Relaxed structures from a DFT study of Ti on Ge's site at the Lomer edge dislocation in Ge (Fd-3m)

They can include metastable forms and reference structures, such as a clean host or a free molecule. Learned potentials proposed many of the starting structures, and made any amorphous part.

The defect in the dipole's cell (Ge559Ti, charge +2), relaxed in r2SCAN:
560
Lattice="19.962 -20.1924 -2.0262 19.9653 20.1924 1.9898 0 0 16.0607" pbc="T T T"
Ge 20.038 -18.032 -0.021
Ge 22.145 -16.589 -0.025
Ge 18.157 -16.545 -0.023
Ge 20.496 -12.265 -0.024
Ge 24.503 -12.267 -0.027
Ge 16.597 -12.2 -0.019
Ge 12.654 -12.084 -0.017
Ge 14.665 -10.763 -0.019
Ge 18.572 -10.78 -0.021
Ge 22.505 -10.812 -0.027
Ge 26.57 -10.843 -0.028
Ge 8.642 -6.773 -0.008
Ge 12.643 -6.773 -0.015
Ge 16.532 -6.6 -0.019
Ge 20.421 -6.461 -0.025
Ge 24.448 -6.431 -0.028
Ge 28.567 -6.306 -0.029
Ge 32.667 -6.313 -0.03
Ge 10.644 -5.48 -0.01
Ge 6.774 -5.268 -0.008
Ge 14.517 -5.266 -0.013
Ge 18.374 -5.043 -0.022
Ge 22.367 -4.997 -0.025
Ge 34.817 -4.953 -0.032
Ge 26.423 -4.938 -0.027
Ge 30.624 -4.784 -0.03
Ge 9.401 -1.312 -0.011
Ge 11.897 -1.315 -0.008
Ge 5.635 -0.823 -0.004
Ge 15.676 -0.815 -0.017
Ge 1.602 -0.743 -0.002
Ge 19.771 -0.698 -0.022
Ge 27.827 -0.721 -0.027
Ge 37.489 -0.688 -0.036
Ge 33.386 -0.567 -0.034
Ge 24.127 -0.339 -0.025
Ge 22.231 -3.512 1.946
Ge 24.168 -1.998 1.911
Ge 28.789 2.546 1.948
Ge 19.677 -19.439 1.987
Ge 22.334 -15.155 1.983
Ge 18.355 -15.128 1.985
Ge 20.394 -13.693 1.982
Ge 24.423 -13.735 1.98
Ge 16.519 -13.573 1.987
Ge 10.638 -9.428 1.993
Ge 14.668 -9.42 1.987
Ge 18.578 -9.383 1.985
Ge 22.511 -9.357 1.979
Ge 26.575 -9.338 1.98
Ge 30.609 -9.336 1.979
Ge 8.625 -8.105 1.999
Ge 12.659 -8.107 1.992
Ge 16.6 -7.974 1.988
Ge 20.508 -7.897 1.98
Ge 24.511 -7.906 1.977
Ge 28.589 -7.825 1.979
Ge 10.647 -4.177 1.997
Ge 6.869 -3.906 1.999
Ge 14.428 -3.904 1.993
Ge 18.197 -3.619 1.979
Ge 26.304 -3.484 1.992
Ge 34.954 -3.492 1.977
Ge 30.647 -3.272 1.998
Ge 8.872 -2.603 1.994
Ge 12.423 -2.604 2
Ge 5.189 -2.219 2.003
Ge 16.112 -2.216 1.99
Ge 20.085 -2.129 1.976
Ge 37.145 -2.105 1.972
Ge 28.323 -2.023 1.996
Ge 32.983 -1.975 1.981
Ge 8.271 1.97 2
Ge 13.008 1.967 1.994
Ge 4.101 2.112 2.003
Ge 17.173 2.112 1.989
Ge 21.181 2.167 1.974
Ge 24.95 2.195 2.016
Ge 36.045 2.226 1.97
Ge 32.356 2.61 1.982
Ge 10.637 3.239 1.997
Ge 6.298 3.496 1.999
Ge 14.976 3.493 1.996
Ge 19.082 3.609 1.995
Ge 23.005 3.72 2.034
Ge 26.753 3.839 1.955
Ge 34.366 3.915 1.972
Ge 30.556 4.156 1.958
Ge 8.618 7.828 1.998
Ge 12.665 7.826 1.996
Ge 16.74 7.922 1.996
Ge 20.741 7.933 1.993
Ge 24.648 7.987 1.984
Ge 28.579 8.104 1.977
Ge 10.643 9.335 1.997
Ge 14.675 9.345 1.996
Ge 18.735 9.38 1.994
Ge 22.676 9.405 1.988
Ge 26.579 9.43 1.985
Ge 30.601 9.425 1.977
Ge 24.727 13.585 1.986
Ge 16.825 13.744 1.994
Ge 20.852 13.705 1.991
Ge 22.89 15.138 1.988
Ge 18.913 15.165 1.991
Ge 20.046 -18.032 3.995
Ge 22.15 -16.588 3.99
Ge 18.167 -16.543 3.993
Ge 20.496 -12.265 3.99
Ge 24.502 -12.267 3.988
Ge 16.597 -12.201 3.995
Ge 12.652 -12.09 3.992
Ge 14.662 -10.767 3.993
Ge 18.571 -10.781 3.991
Ge 22.504 -10.811 3.986
Ge 26.57 -10.844 3.986
Ge 8.643 -6.774 4.007
Ge 12.642 -6.777 4.001
Ge 16.532 -6.601 3.994
Ge 20.426 -6.451 3.974
Ge 24.437 -6.439 3.985
Ge 28.568 -6.312 3.99
Ge 32.671 -6.319 3.992
Ge 10.644 -5.48 4.004
Ge 6.775 -5.268 4.006
Ge 14.515 -5.269 4.001
Ge 18.373 -5.041 3.987
Ge 22.373 -4.978 3.96
Ge 26.415 -4.957 3.988
Ge 34.816 -4.953 3.984
Ge 30.627 -4.796 3.997
Ge 9.396 -1.315 4.003
Ge 11.889 -1.317 4.007
Ge 5.634 -0.823 4.011
Ge 15.65 -0.823 3.996
Ge 1.601 -0.743 4.013
Ge 19.692 -0.736 3.989
Ge 23.733 -0.694 3.982
Ge 37.488 -0.686 3.979
Ge 27.837 -0.572 3.975
Ge 33.384 -0.549 3.983
Ge 7.862 0.553 4.008
Ge 13.422 0.552 4.002
Ge 3.756 0.695 4.011
Ge 17.531 0.695 3.998
Ge 21.58 0.763 3.987
Ge 25.6 0.835 4.012
Ge 35.609 0.83 3.98
Ge 29.351 1.307 3.986
Ge 31.844 1.316 3.988
Ge 10.639 4.775 4.005
Ge 6.433 4.958 4.007
Ge 14.844 4.955 4.003
Ge 18.899 5.039 4.003
Ge 22.852 5.108 4.033
Ge 26.716 5.237 3.973
Ge 34.471 5.276 3.981
Ge 30.589 5.463 3.971
Ge 8.589 6.309 4.005
Ge 12.688 6.307 4.004
Ge 16.812 6.456 4.004
Ge 20.82 6.523 4.013
Ge 24.724 6.615 3.991
Ge 28.588 6.755 3.973
Ge 32.592 6.766 3.973
Ge 14.681 10.848 4.004
Ge 18.742 10.83 4.003
Ge 22.679 10.799 3.995
Ge 26.58 10.771 3.992
Ge 24.652 12.214 3.993
Ge 16.744 12.279 4.002
Ge 20.752 12.279 3.998
Ge 12.671 12.363 4.005
Ge 19.1 16.598 3.999
Ge 23.081 16.555 3.997
Ge 21.203 18.042 3.995
Ge 19.679 -19.439 6.002
Ge 22.335 -15.154 5.999
Ge 18.359 -15.126 6.001
Ge 20.396 -13.691 5.998
Ge 24.424 -13.734 5.996
Ge 16.524 -13.569 6.005
Ge 10.633 -9.44 6.01
Ge 14.665 -9.426 6.002
Ge 18.579 -9.379 5.995
Ge 22.506 -9.359 5.995
Ge 26.572 -9.34 5.994
Ge 30.609 -9.338 5.995
Ge 8.627 -8.106 6.015
Ge 12.654 -8.114 6.008
Ge 16.597 -7.976 6.002
Ge 20.509 -7.89 5.987
Ge 24.505 -7.91 5.993
Ge 28.587 -7.828 5.995
Ge 10.641 -4.179 6.012
Ge 6.865 -3.907 6.015
Ge 14.418 -3.908 6.008
Ge 18.174 -3.631 5.997
Ge 22.162 -3.585 5.993
Ge 26.274 -3.495 5.994
Ge 34.947 -3.489 5.991
Ge 30.615 -3.244 5.993
Ge 8.867 -2.604 6.01
Ge 12.416 -2.606 6.015
Ge 5.187 -2.219 6.018
Ge 16.098 -2.218 6.006
Ge 20.057 -2.142 5.999
Ge 24.082 -2.101 5.998
Ge 37.142 -2.104 5.986
Ge 28.242 -1.971 5.994
Ge 32.974 -1.966 5.99
Ge 8.272 1.969 6.015
Ge 13.008 1.967 6.009
Ge 4.104 2.113 6.019
Ge 17.177 2.11 6.005
Ge 21.197 2.157 5.999
Ge 25.15 2.23 6.014
Ge 36.06 2.228 5.987
Ge 28.831 2.604 5.991
Ge 32.38 2.609 5.993
Ge 10.638 3.239 6.012
Ge 6.3 3.496 6.014
Ge 14.979 3.492 6.011
Ge 19.094 3.602 6.009
Ge 23.073 3.651 6.01
Ge 26.831 3.909 6.002
Ge 34.383 3.915 5.989
Ge 30.603 4.179 5.992
Ge 8.618 7.828 6.013
Ge 12.665 7.825 6.012
Ge 16.741 7.922 6.012
Ge 20.739 7.939 6.017
Ge 24.656 7.987 5.999
Ge 28.577 8.095 5.985
Ge 10.643 9.335 6.012
Ge 14.675 9.345 6.012
Ge 18.733 9.385 6.014
Ge 22.68 9.403 6.001
Ge 26.583 9.431 6
Ge 30.599 9.419 5.986
Ge 24.728 13.585 6.001
Ge 16.824 13.746 6.009
Ge 20.853 13.705 6.007
Ge 22.891 15.138 6.003
Ge 18.914 15.165 6.006
Ge 20.046 -18.032 8.01
Ge 22.15 -16.588 8.005
Ge 18.167 -16.543 8.008
Ge 20.495 -12.264 8.008
Ge 24.501 -12.267 8.004
Ge 16.601 -12.194 8.012
Ge 12.654 -12.089 8.021
Ge 14.663 -10.764 8.016
Ge 18.576 -10.77 8.01
Ge 22.502 -10.811 8.004
Ge 26.568 -10.844 8.003
Ge 8.641 -6.774 8.022
Ge 12.638 -6.779 8.014
Ge 16.524 -6.605 8.01
Ge 20.404 -6.478 8.005
Ge 24.432 -6.446 8.003
Ge 28.561 -6.308 8.002
Ge 32.66 -6.31 8
Ge 10.642 -5.481 8.02
Ge 6.773 -5.269 8.022
Ge 14.51 -5.271 8.016
Ge 18.364 -5.047 8.008
Ge 22.346 -5.019 8.005
Ge 26.405 -4.954 8.003
Ge 34.811 -4.95 7.998
Ge 30.61 -4.777 8
Ge 9.394 -1.316 8.019
Ge 11.887 -1.318 8.022
Ge 5.634 -0.823 8.026
Ge 15.646 -0.823 8.013
Ge 1.602 -0.743 8.028
Ge 19.684 -0.741 8.009
Ge 23.729 -0.687 8.006
Ge 37.49 -0.686 7.994
Ge 27.834 -0.555 8.003
Ge 33.387 -0.549 7.997
Ge 7.862 0.553 8.023
Ge 13.419 0.552 8.017
Ge 3.757 0.695 8.026
Ge 17.527 0.695 8.015
Ge 21.574 0.755 8.012
Ge 25.608 0.825 8.008
Ge 35.613 0.831 7.994
Ge 29.363 1.315 7.999
Ge 31.856 1.321 8.001
Ge 10.64 4.774 8.02
Ge 6.433 4.958 8.022
Ge 14.847 4.955 8.018
Ge 18.906 5.034 8.015
Ge 22.883 5.067 8.012
Ge 26.736 5.283 8.002
Ge 34.478 5.278 7.998
Ge 30.606 5.484 8
Ge 8.589 6.309 8.021
Ge 12.69 6.306 8.018
Ge 16.817 6.453 8.018
Ge 20.843 6.5 8.015
Ge 24.724 6.619 8.008
Ge 28.609 6.781 8.004
Ge 32.606 6.779 7.997
Ge 14.682 10.846 8.021
Ge 18.738 10.838 8.017
Ge 22.683 10.796 8.01
Ge 26.583 10.771 8.007
Ge 24.654 12.214 8.008
Ge 16.74 12.284 8.017
Ge 20.755 12.278 8.013
Ge 12.673 12.359 8.023
Ge 19.097 16.599 8.014
Ge 23.079 16.555 8.012
Ge 21.2 18.042 8.01
Ge 19.677 -19.439 10.017
Ge 22.333 -15.154 10.014
Ge 18.355 -15.127 10.017
Ge 20.394 -13.692 10.014
Ge 24.423 -13.734 10.011
Ge 16.521 -13.569 10.019
Ge 10.639 -9.427 10.028
Ge 14.669 -9.419 10.021
Ge 18.581 -9.378 10.023
Ge 22.507 -9.359 10.013
Ge 26.572 -9.34 10.011
Ge 30.609 -9.338 10.007
Ge 8.625 -8.105 10.031
Ge 12.66 -8.106 10.026
Ge 16.601 -7.971 10.023
Ge 20.511 -7.889 10.026
Ge 24.506 -7.909 10.014
Ge 28.587 -7.828 10.008
Ge 10.641 -4.179 10.027
Ge 6.865 -3.907 10.03
Ge 14.417 -3.909 10.023
Ge 18.173 -3.631 10.016
Ge 22.162 -3.585 10.015
Ge 26.275 -3.495 10.011
Ge 34.947 -3.489 10.006
Ge 30.615 -3.244 10.008
Ge 8.867 -2.604 10.026
Ge 12.416 -2.606 10.03
Ge 5.187 -2.219 10.033
Ge 16.097 -2.218 10.021
Ge 20.057 -2.142 10.021
Ge 24.083 -2.101 10.015
Ge 37.142 -2.104 10.001
Ge 28.243 -1.971 10.012
Ge 32.974 -1.966 10.004
Ge 8.271 1.969 10.03
Ge 13.008 1.967 10.025
Ge 4.104 2.113 10.034
Ge 17.177 2.11 10.022
Ge 21.197 2.157 10.021
Ge 25.15 2.23 10.002
Ge 36.06 2.228 10.002
Ge 28.83 2.604 10.005
Ge 32.38 2.609 10.011
Ge 10.638 3.239 10.027
Ge 6.3 3.496 10.029
Ge 14.979 3.492 10.026
Ge 19.093 3.602 10.024
Ge 23.073 3.651 10.017
Ge 26.831 3.909 10.004
Ge 34.382 3.915 10.006
Ge 30.603 4.179 10.008
Ge 8.617 7.827 10.028
Ge 12.666 7.824 10.026
Ge 16.743 7.92 10.024
Ge 20.739 7.939 10.011
Ge 24.656 7.987 10.017
Ge 28.579 8.097 10.022
Ge 10.643 9.332 10.027
Ge 14.678 9.341 10.025
Ge 18.733 9.384 10.018
Ge 22.68 9.403 10.019
Ge 26.584 9.431 10.016
Ge 30.601 9.42 10.015
Ge 24.726 13.585 10.016
Ge 16.821 13.747 10.025
Ge 20.852 13.705 10.021
Ge 22.889 15.138 10.019
Ge 18.911 15.166 10.021
Ge 20.038 -18.032 12.025
Ge 22.145 -16.589 12.021
Ge 18.157 -16.545 12.023
Ge 20.496 -12.265 12.023
Ge 24.502 -12.267 12.019
Ge 16.597 -12.199 12.027
Ge 12.654 -12.083 12.031
Ge 14.665 -10.762 12.028
Ge 18.572 -10.779 12.027
Ge 22.504 -10.811 12.021
Ge 26.57 -10.844 12.019
Ge 8.642 -6.773 12.038
Ge 12.644 -6.772 12.032
Ge 16.533 -6.598 12.03
Ge 20.427 -6.45 12.037
Ge 24.438 -6.439 12.021
Ge 28.568 -6.312 12.013
Ge 32.671 -6.32 12.007
Ge 10.644 -5.48 12.036
Ge 6.774 -5.267 12.038
Ge 14.517 -5.266 12.034
Ge 18.374 -5.039 12.031
Ge 26.416 -4.956 12.018
Ge 34.817 -4.954 12.01
Ge 30.628 -4.796 12.004
Ge 9.396 -1.315 12.034
Ge 11.889 -1.317 12.037
Ge 5.634 -0.823 12.041
Ge 15.65 -0.823 12.029
Ge 1.601 -0.743 12.044
Ge 19.692 -0.736 12.029
Ge 23.734 -0.693 12.03
Ge 37.488 -0.686 12.009
Ge 27.838 -0.572 12.032
Ge 33.384 -0.549 12.011
Ge 7.862 0.553 12.038
Ge 13.422 0.552 12.033
Ge 3.757 0.695 12.041
Ge 17.53 0.695 12.031
Ge 21.581 0.763 12.036
Ge 25.602 0.835 12.004
Ge 35.609 0.83 12.007
Ge 29.351 1.308 12.011
Ge 31.845 1.316 12.015
Ge 10.639 4.774 12.035
Ge 6.432 4.958 12.037
Ge 14.844 4.955 12.033
Ge 18.899 5.038 12.028
Ge 22.851 5.108 11.99
Ge 26.716 5.238 12.031
Ge 34.473 5.278 12.013
Ge 30.589 5.463 12.027
Ge 8.588 6.309 12.036
Ge 12.688 6.306 12.034
Ge 16.812 6.454 12.032
Ge 20.82 6.523 12.017
Ge 24.724 6.615 12.026
Ge 28.589 6.755 12.034
Ge 32.592 6.767 12.021
Ge 14.682 10.845 12.03
Ge 18.742 10.829 12.03
Ge 22.679 10.799 12.026
Ge 26.58 10.772 12.023
Ge 24.652 12.215 12.024
Ge 16.743 12.279 12.03
Ge 20.751 12.279 12.028
Ge 12.673 12.359 12.029
Ge 19.097 16.599 12.029
Ge 23.079 16.555 12.027
Ge 21.2 18.042 12.025
Ge 22.375 -4.977 12.051
Ge 19.677 -19.44 14.032
Ge 22.333 -15.155 14.029
Ge 18.354 -15.128 14.031
Ge 20.394 -13.694 14.029
Ge 24.423 -13.735 14.026
Ge 16.52 -13.572 14.034
Ge 10.638 -9.427 14.041
Ge 14.669 -9.42 14.034
Ge 18.578 -9.382 14.033
Ge 22.511 -9.357 14.028
Ge 26.575 -9.338 14.025
Ge 30.609 -9.336 14.023
Ge 8.624 -8.104 14.046
Ge 12.659 -8.106 14.04
Ge 16.601 -7.973 14.036
Ge 20.508 -7.896 14.033
Ge 24.512 -7.906 14.029
Ge 28.589 -7.825 14.025
Ge 10.646 -4.177 14.043
Ge 6.868 -3.905 14.046
Ge 14.428 -3.903 14.04
Ge 18.197 -3.618 14.036
Ge 26.305 -3.483 14.014
Ge 34.955 -3.494 14.019
Ge 30.649 -3.272 14.004
Ge 8.872 -2.603 14.043
Ge 12.423 -2.604 14.046
Ge 5.189 -2.219 14.049
Ge 16.113 -2.214 14.038
Ge 20.085 -2.128 14.044
Ge 37.145 -2.106 14.015
Ge 28.324 -2.022 14.011
Ge 32.983 -1.976 14.013
Ge 8.271 1.969 14.046
Ge 13.008 1.966 14.041
Ge 4.101 2.112 14.049
Ge 17.173 2.111 14.038
Ge 21.181 2.167 14.047
Ge 24.952 2.193 14.002
Ge 36.045 2.225 14.017
Ge 28.789 2.547 14.047
Ge 32.358 2.61 14.02
Ge 10.637 3.239 14.043
Ge 6.298 3.496 14.045
Ge 14.977 3.493 14.042
Ge 19.083 3.608 14.038
Ge 23.006 3.719 13.991
Ge 26.753 3.84 14.05
Ge 34.368 3.916 14.021
Ge 30.557 4.156 14.041
Ge 8.618 7.828 14.043
Ge 12.665 7.825 14.041
Ge 16.74 7.922 14.039
Ge 20.741 7.933 14.034
Ge 24.648 7.988 14.031
Ge 28.578 8.105 14.029
Ge 10.643 9.335 14.042
Ge 14.674 9.345 14.039
Ge 18.734 9.38 14.039
Ge 22.676 9.405 14.033
Ge 26.578 9.431 14.031
Ge 30.601 9.425 14.026
Ge 24.727 13.585 14.032
Ge 16.825 13.744 14.038
Ge 20.852 13.705 14.037
Ge 22.89 15.138 14.034
Ge 18.913 15.165 14.036
Ge 22.231 -3.511 14.062
Ge 24.17 -1.997 14.102
Ge 13.434 0.553 16.048
Ge 17.566 0.701 16.046
Ge 21.701 0.78 16.042
Ge 35.607 0.826 16.024
Ge 29.358 1.182 16.029
Ti 26.166 1.339 16.041
Ge 31.877 1.318 16.03
Ge 14.843 4.956 16.048
Ge 18.897 5.039 16.046
Ge 22.862 5.08 16.041
Ge 26.717 5.255 16.032
Ge 34.471 5.277 16.027
Ge 30.592 5.481 16.029
Ge 12.688 6.307 16.049
Ge 16.81 6.457 16.048
Ge 20.829 6.51 16.045
Ge 24.716 6.616 16.039
Ge 28.589 6.768 16.034
Ge 32.598 6.775 16.027
Ge 14.68 10.848 16.048
Ge 18.741 10.83 16.046
Ge 22.679 10.798 16.041
Ge 26.579 10.772 16.038
Ge 24.651 12.215 16.039
Ge 16.743 12.279 16.046
Ge 20.751 12.278 16.043
Ge 12.671 12.363 16.048
Ge 19.1 16.598 16.045
Ge 23.081 16.555 16.043
Ge 21.202 18.042 16.04
Ge 7.863 0.553 16.053
Ge 3.757 0.695 16.056
Ge 10.638 4.775 16.05
Ge 6.432 4.958 16.052
Ge 8.588 6.309 16.051
